Calculated properties

Au-Cu-Ga compound Au3Cu3Ga (P63/m, no. 176) by PET-OMat-S (machine-learned potential) → volume 15.1 Å³ per atom
Pd6Sr2BSi (C2/m, no. 12), neutral strontium vacancy (VSr), 30-atom cell, from the pure elements by MACE-MPA-0 (machine-learned potential) → defect formation energy 3.29 eV
Fe-Ni compound FeNi5 (Pmmm, no. 47) by PET-OMat-S (machine-learned potential) → volume 10.9 Å³ per atom
strontium arsenide Sr3As2 (Immm, no. 71) by DFT (r2SCAN) → volume 40.4 Å³ per atom